ZnLiCsO2 (C2/c) by r2SCAN -> mean atomic volume 15 Å³ per atom
Al3MnY2 (R-3m) by PBEsol -> mean atomic volume 19 Å³ per atom